Computed values

| formula | symmetry | case | functional | result |
|---|---|---|---|---|
| Ga3AlN3P | P3m1 | Si substituting for Ga (site 1 of 3), 8.33% Si | PBE+D3(BJ) | DOS near EF (about ±0.4 eV) 0.098 states/eV per atom |
| (11-20)-oriented Al2AsP surface | No. 156 | 11.9 Å thick | LAK | IP 5.83 eV |